Computed values

1. P at the fcc Ir Σ9 (221)[1-10] symmetric tilt GB, most favorable segregation site, 1 solute per 0.89 nm²: r²SCAN smallest P-Ir spacing around the P solute 2.20 angstrom, Bader partial charge of the P impurity atom 0.34 e, Voronoi polyhedral volume of the P solute atom 11.7 Å^3
2. beta-Si3N4 (space group P63/m), N on Si's site, in its lowest form at each charge: HSE (remark: not checked against measurements) change in defect formation energy at -1.5% volumetric strain under hydrostatic deformation, charge state +1, Fermi level at the VBM -279 meV, change in defect formation energy at +1.5% volumetric strain under hydrostatic deformation, charge state +1, Fermi level at the VBM 266 meV, formation enthalpy change of the defect in charge state +1 with -2% equibiaxial strain in the (001) plane, Fermi energy at the valence-band edge -592 meV, formation enthalpy change of the defect in charge state +1 with +2% equibiaxial strain in the (001) plane, Fermi energy at the valence-band edge 496 meV, change in defect formation energy at -1% strain under uniaxial stress along [100] for charge state +1, most favorable orientation, Fermi level at the VBM -97 meV, change in defect formation energy at +1% strain under uniaxial stress along [100] for charge state +1, most favorable orientation, Fermi level at the VBM 60 meV
3. CH₂OH(ads) → CHOH(ads) + H(ads) on Al-terminated Al₃Ta(110): optB88-vdW//rev-vdW-DF2 (remark: not checked against measurements) reaction energy with each species adsorbed separately 1.08 eV
4. ordered Ga₀.₁₂₅Al₀.₈₇₅N (space group Cm, monoclinic), point defect Ru_Ga, ordered alloy: DD-RSH-CAM nearest-neighbour Ru–N distance, charge state 0 2.01 angstrom, ruthenium displacement from the lattice site in the 0 charge state 0.17 angstrom, nearest-neighbour Ru–N distance, charge state -1 2.10 angstrom, ruthenium displacement from the lattice site in the -1 charge state 0.13 angstrom, nearest-neighbour Ru–N distance, charge state -2 2.18 angstrom, ruthenium displacement from the lattice site in the -2 charge state 0.20 angstrom
5. lone Co adatom on an octahedrally coordinated (1T) HfS₂ monolayer: GGA-PBEsol (remark: the same calculation in r2SCAN+rVV10 missed its lab check on metal adatoms) energy change on adsorbing an isolated atom on the surface (negative if bound) -4.853 eV
6. amorphous In-Ga-Zn oxide (In:Ga:Zn = 5:1:6), H atom (neighbours Zn at 1.86 Å (which has 4 O), In at 1.98 Å (4 O), In at 2.23 Å (6 O); nearest O at 2.44 and 2.57 Å) at interstitial H (charge -1; as H on metal; nearest metals Zn at 1.9 Å, In at 2.0 Å, In at 2.2 Å, Zn at 3.2 Å and Ga at 3.3 Å): HSE06 on r2SCAN geometries (remark: such values missed their lab check, which had only other elements; a learned potential made the glass; usually not the lowest form at this charge) ²H C_Q 0.040 MHz, asymmetry parameter η of the electric field gradient tensor 0.66
7. Pd5 cluster on Cu(111), lowest-energy isomer identified, without surface reaction: GGA-PBEsol (remark: the same calculation in r2SCAN+rVV10 missed its lab check; a larger cell may hold a lower, longer shape) energy required to detach a single atom from the cluster onto the bare surface as an isolated adatom 0.74 eV
8. gas-phase reaction AlH2(NiPr2) → AlH3 + iPrN=CMe2: ωB97M-V//PBE0-D3(BJ) (remark: not checked against measurements) 298 K reaction enthalpy 160.6 kJ/mol, free energy change ΔG for the reaction at 298 K, 1 bar 110 kJ/mol, free energy change ΔG for the reaction at 500 K, 1 bar 75 kJ/mol, free energy change ΔG for the reaction at 700 K, 1 bar 42 kJ/mol
9. Mo (space group Im-3m, cubic), Mo-site Fe impurity at the screw dislocation (b = 1/2⟨111⟩), dislocation with b = 1/2⟨111⟩ lying along ⟨111⟩, defect–image distance 8.1 Å along the line: GGA-PBEsol nearest-neighbor distance of Fe at the dislocation core 2.59 angstrom, Löwdin charge on Fe at the dislocation core 0.43 e, Hirshfeld moment on the Fe atom at the dislocation core 1.98 μ_B, core-centre distance of the minimum-energy site 1.6 angstrom, percentage excess in Voronoi volume at its preferred site in the pristine core 3.3 %
10. perovskite SrTiO3 with 3 Ba for Sr in 4 formula units, lowest arrangement found, (001) film at +1% biaxial strain, space group Pmm2, pseudocubic axes a ≤ b: PBEsol on r2SCAN+rVV10 geometries (remark: not checked against measurements; for one orientation of the dopants) mean Z*aa(Ti) 6.00 e, average Ti Born charge Z* parallel to b 6.00 e, average Born effective charge of Ti along the c axis 6.96 e, mean Z*aa(O) -2.92 e, average O Born charge Z* parallel to b -2.92 e, average Born effective charge of O along the c axis -3.22 e
11. F atom loss from gaseous CH₂F₂ to form CH₂F: r2SCAN-D4//ωB97X-D3(BJ) (remark: not checked against measurements) bond dissociation energy (BDE) at 0 K 4.93 eV
12. V- and N-doped o-ZrO₂ (Pca2₁), V on 12.5% of cation sites and N on 6.25% of anion sites, at zero stress, single quasirandom Zr₂₈V₄O₆₀N₄ supercell without domain walls, tensor axes: 1 long axis, 3 along P (P = 0 in fluorite): GGA-PBEsol (remark: not checked against measurements; a more distorted form of the stress-free polar phase is lower) elastic stiffness coefficient c44 (Voigt notation) 66 GPa, elastic stiffness coefficient c55 (Voigt notation) 39 GPa, elastic stiffness coefficient c66 (Voigt notation) 78 GPa
13. t-Hf₀.₅Zr₀.₅O₂:Co (P42/nmc) with 6.25% Co on the cation sublattice and 3.12% charge-compensating V_O on the O sublattice, zero pressure, one Hf₁₅Zr₁₅Co₂O₆₂ SQS: HSE (remark: the same calculation in r2SCAN+rVV10 missed its lab check; the tetragonal cell is distorted, and is tetragonal only on average) mean static dielectric constant at fixed strain 41.8, smallest principal value of εr^S (static) 20.0, middle principal static relative permittivity at fixed strain 37.3, largest principal static relative permittivity ε^S 67.9
14. pristine aluminum (111) substrate, surface Al atom (bonded to 8 Al, and to 2 O of the adsorbate; 0.2 Å above the adsorbate-free surface's top heavy atom) beside reacted O2 (split into 2 × O (on Al)), 0.91 nm⁻² coverage: r2SCAN on r2SCAN+rVV10 geometries (remark: other products may be lower) Q_Bader of Al (ground state) 1.35 e, QTAIM charge of Al in the presence of the core hole, including the hole's charge 0.51 e
15. gas-phase dissociative electron attachment e⁻ + AlMe → Al⁻ + CH3: CCSD(T)//ωB97X-D3(BJ) (remark: not checked against measurements) thermochemical threshold Eth(0 K) 2.61 eV
16. 4H-SiC, (As_Si–Oᵢ) defect complex, 4H polytype, charge 0, spin 1/2, on the quasi-cubic site of Si, about C1 symmetry, nucleus: As with 4 C at 1.89 to 1.92 Å, part of the defect, 3.66 Å from the atom with the most spin: DD-PBE0 on HSE06 geometries (remark: this charge is never the stable one; probably depends on the cell's size; rough, as it's sensitive to the k-mesh; the isotropic part lacks core polarization) A_iso(⁷⁵As) 118 MHz, axial hyperfine interaction parameter b for ⁷⁵As (where A∥ = a + 2b) 1.59 MHz
17. the aqueous reaction CH3C(O)OOH + SiH2(GeH3)2 → CH3COOH + SiH2(GeH3)(OGeH3), undissociated molecules at 1 mol/L in pure water, no explicit solvent: ωB97M-V/C-PCM//B3LYP-D4 (remark: checked against only a few measurements) Gibbs free energy change for the reaction at 25 °C -416.8 kJ/mol
18. amorphous indium gallium zinc oxide with an atomic ratio of In:Ga:Zn = 1:3:6, O atom (bonded to 1 Ga and 3 Zn; 2.88 Å from the defect) at interstitial H (charge -1; as a hydroxyl; nearest metals Zn at 2.3 Å, Zn at 2.4 Å, Ga at 2.4 Å, Zn at 2.7 Å and Zn at 2.9 Å): r²SCAN (remark: not checked against measurements; a learned potential made the glass; metals trap two of the electrons, and in HSE06 such forms are almost never as stable as charge +1; without the cell's charged background, about 0.2 eV higher per unit of positive charge; with the core hole its sign may differ) initial-state O 1s core-level shift (CLS) from the mean O binding energy in the defect-free film 0.25 eV, initial-state O 1s core-level binding energy shift relative to the same atom in the defect-free structure -0.04 eV
19. the gas-phase ion-pair formation e⁻ + CdMe → Cd⁺ + CH3⁻ + e⁻: B2GP-PLYP-D3(BJ)//ωB97X-D3(BJ) (remark: not checked against measurements) thermochemical threshold Eth(0 K) 9.25 eV
20. alpha-quartz SiO₂, point defect Nb_Si, optimal growth conditions for doping, Nb at -0.73 eV and Si at -1.41 eV on a chemical-potential scale where the pure elements are 0: r2SCAN with HSE06 band edges (remark: not converged with the cell's size; an unsure finite-size correction; not checked against measurements) formation energy at the VBM for charge state -3 24.31 eV
21. Dy2O3 (space group Ia-3), F on O's site: HSE (remark: this method missed its lab check on levels) zero-phonon line (ZPL) for hole capture at q = 0 5.00 eV, reorganization energy for hole capture by the q = 0 defect 1.17 eV, mean energy of the phonons coupled to hole capture by a centre of charge 0 47 meV, lower limit on the Huang–Rhys factor for hole capture by a center of charge 0 25.0, classical barrier ΔEb for non-radiative hole capture in the 0 charge state 3.13 eV, emission peak energy for radiative hole capture in charge state 0 3.83 eV
22. gas-phase reaction Hf(NMe2)3(NEtMe) → Hf(NMe2)3 + NEtMe: r2SCAN-D4//PBE0-D3(BJ) (remark: not checked against measurements) BDE at 298 K 364.0 kJ/mol
23. tetragonal polymorph of Hf₀.₅Zr₀.₅O₂ (P42/nmc) with silicon replacing 3.12% of the host cations, zero pressure, one Zr₁₆Hf₁₅SiO₆₄ SQS: r2SCAN+rVV10 CN_eff(O) 3.2, average length of bonds to O 2.110 angstrom
24. MoSi2-type Ti2Zn (space group I4/mmm): rev-vdW-DF2 (remark: not checked against measurements) formation enthalpy at 298 K including harmonic vibrational contributions -0.164 eV per atom
25. H atom loss from gaseous CHCl₃ to form CCl₃: CCSD(T)//ωB97X-D3(BJ) (remark: not checked against measurements) bond dissociation energy (BDE) at 0 K 3.97 eV
26. hydrogenated amorphous silicon carbonitride (SiCN:H) with 39% H (modelled as Si36N22C28H54), reaction Si-C + HCl → Si-Cl + H-C of one molecule with one Si-C bond, at one 1.85 Å bond picked as typical, with the attacked Si bonded to 1 H, 1 N and 2 C, and the leaving C to 1 H and 3 Si at angles of 106°, 110° and 116° to the bond: PBE0-D3(BJ) on r2SCAN+rVV10 geometries (remark: barely checked against measurements; the glass is a bond-switching model; probably about 0.2 eV too low, to judge by coupled cluster on molecules; the highest of 2 saddles) energy of the activated complex relative to the free gas and the bare glass 2.04 eV, ΔE‡ relative to the molecule's lowest minimum beside the bond 2.28 eV
27. amorphous-phase InGaZnO₄, O atom (bonded to 3 In and 1 Zn; 2.62 Å from the defect) at an O vacancy (charge 0; the missing O was bonded to 3 In and 1 Zn; nearest metals In at 1.5 Å, In at 2.0 Å, In at 2.4 Å, Zn at 2.5 Å and Zn at 3.1 Å): r²SCAN (remark: such values missed their lab check; a learned potential made the glass) ¹⁷O quadrupole coupling C_Q (eQV_zz/h) 3.21 MHz, asymmetry parameter η of the electric field gradient tensor 0.12
28. gas-phase dissociative electron attachment e⁻ + HfCpH3 → HfH3 + Cp⁻: PBE0-D3(BJ)//ωB97X-D3(BJ) (remark: not checked against measurements) thermochemical threshold Eth(0 K) 3.14 eV
29. product complex of the gas-phase ligand exchange Cu(dmap)2 + SiH2Cl2 → Cu(dmap)Cl + SiH2ClOCH(CH2N(CH3)2)(CH3), doublet; dmap: 1-dimethylamino-2-propoxide: ωB97M-V//ωB97X-D3(BJ) (remark: not checked against measurements) relative enthalpy ΔH at 298 K (isolated reactants taken as zero) -136.7 kJ/mol
30. the gas-phase addition Nb((CH3)3CN)(N(CH3)2)3 + H2 → NbH((CH3)3CNH)(N(CH3)2)3: transition-state theory with Eckart tunneling on ωB97M-V//ωB97X-D3(BJ) (remark: not checked against measurements; may be far slower at low pressure) log₁₀ reaction probability per collision (100 °C, high-pressure limit) -21.1, log₁₀ reaction probability per collision (200 °C, high-pressure limit) -17.5, log₁₀ reaction probability per collision (300 °C, high-pressure limit) -15.0, log₁₀ reaction probability per collision (400 °C, high-pressure limit) -13.3
31. reaction Al(C2H5)(dmap)* → Al(C2H5)* + dmap* on Al-terminated θ-CuAl2(001), dmap: 1-dimethylamino-2-propoxide: RPBE//rev-vdW-DF2 (remark: DFT didn't follow the whole path) intrinsic activation energy of the surface step, from the adsorbed reactant 1.05 eV
32. splitting of the Si–O linkage of Si(NH₂)₃-OSiH₃ (a molecular model of silicon oxynitride) by the F⁻ anion in aqueous media, explicit solvation by 3 further H2O, 1 mol dm⁻³ etchant, by an associative mechanism: ωB97M-V/SMD//B3LYP-D4 (remark: this method missed its lab check) Gibbs free energy of the reactant complex relative to the separated reactants at 25 °C 35.7 kJ/mol, free energy of the Si–F bond-forming transition state TS1 relative to the isolated reactants at 25 °C 52.6 kJ/mol, ΔGIM relative to the sum of the isolated reactants (adduct intermediate, T = 25 °C) 31.4 kJ/mol, ΔG(isolated reactants → transition state 2) for cleavage of the Si–O bond at 25 °C 69.3 kJ/mol, ΔGPC relative to isolated reactants (T = 25 °C) 11.0 kJ/mol